1. gaseous Se(tBu)2, name: bis(tert-butyl)selenium: ωB97X-D3(BJ) r(Se-C) (center to ligand) 1.975 Å, C-Se-C bond angle 109 °